compound & space group & case & theory & formation energy [eV/atom] \\
\hline
Sc4SbAsS2 & R-3m & 1 + 1 superlattice & DFT (PBEsol) & -1.60 \\
MgPb₂SnSe₂S₂ & P2₁/m & superlattice with a 2 + 2 repeat & r2SCAN meta-GGA & -0.79 \\